First-principles data

r²SCAN predicts that pyrochlore-type La2Zr2O7 has a computed bandgap of 4.6 eV.
EAM (force field) predicts that Mo2W5 in R-3m has a Voigt–Reuss–Hill shear modulus of 147.5 GPa, a Hill Young's modulus EH of 379.1 GPa, an elastic constant C11 of 488.7 GPa, an elastic constant C12 of 195.0 GPa, an elastic constant C13 of 197.0 GPa and an elastic constant C33 of 489.2 GPa.